{"compound": "LaLuSc2Te6", "space_group": "Cmc21", "method": "HSE", "net magnetization [μB per atom]": 0.00}
{"compound": "ordered PtSe0.25S0.75", "space_group": "P-42m", "method": "r²SCAN", "net magnetization [μB per atom]": 0.00}
{"compound": "CsMoF4", "space_group": "P21/c", "method": "r²SCAN", "net magnetization [μB per atom]": 0.00}
{"compound": "GaSbI6", "space_group": "R-3", "method": "HSE06+D3", "net magnetization [μB per atom]": 0.00}
{"compound": "Pr22ThOs7Tl4", "space_group": "Cmc21", "method": "r²SCAN", "remark": "4f moments left out", "net magnetization [μB per atom]": 0.01}
{"compound": "KYO2", "space_group": "R-3m", "method": "r²SCAN+U", "net magnetization [μB per atom]": 0.00}
{"compound": "TlYO3", "space_group": "P-3c1", "method": "r²SCAN", "net magnetization [μB per atom]": 0.00}
{"compound": "LiCu2Sn", "space_group": "Fm-3m", "method": "r²SCAN", "net magnetization [μB per atom]": 0.00}